DFT results

Sc2Ti2O7 (Fd-3m, No. 227)
functional: HSE06
computed lowest direct bandgap: 4.00 eV

stannite-type silver zinc tin sulfide
functional: HSE06
computed lowest direct bandgap: 1.40 eV
ρ: 4.72 g/cc
energy relative to competing phases: 19 meV atom⁻¹
lab value: Ag2ZnSnS4 (pirquitasite, I-4): density 4.822 g/cm³ (X-ray density, natural mineral)

GeB2O5 (P21, No. 4)
functional: HSE06
computed lowest direct bandgap: 5.98 eV
computed Eg (with SOC): 5.90 eV
ρ: 3.63 g/cc
energy relative to competing phases: 52 meV atom⁻¹

CaPt3O6 (C2/m)
functional: HSE06
computed lowest direct bandgap: 1.93 eV

ZnSiSb2 (I-42d, No. 122)
functional: HSE06
computed lowest direct bandgap: 1.39 eV

Ba2AgF8 (Immm, No. 71)
functional: HSE06
computed lowest direct bandgap: 3.14 eV

ZrRuOsSi (P4/nmm)
functional: HSE06
computed lowest direct bandgap: 0.82 eV

LaIr4Sn2GeSb9 (P1, No. 1)
functional: HSE06
computed lowest direct bandgap: 0.84 eV

Rb2Hg2ZnSnSb4 (P21212, No. 18)
functional: HSE06
computed lowest direct bandgap: 0.54 eV
computed Eg (with SOC): 0.40 eV
ρ: 5.48 g/cc
energy relative to competing phases: 71 meV atom⁻¹

K2Ag2US4 (C2/m, No. 12)
functional: HSE06
computed lowest direct bandgap: 2.44 eV
computed Eg (with SOC): 2.11 eV

GeSiSe4 (I-4)
functional: HSE06
computed lowest direct bandgap: 2.90 eV
ρ: 4.18 g/cc

Cu2ZnSiTe2S2 (C2, No. 5)
functional: r2SCANh
computed lowest direct bandgap: 1.77 eV
computed Eg (with SOC): 1.68 eV
ρ: 5.12 g/cc
energy relative to competing phases: 45 meV atom⁻¹